First-principles data

crystal & theory & remark & reaction enthalpy at 298 K [eV] \\
\hline
deposition reaction Mo(CO)6 + 3 O2 → Mo + 6 CO2 (solid Mo, all other species gaseous) & ωB97M-V with measured sublimation enthalpies & this method missed its lab check & -15.16 \\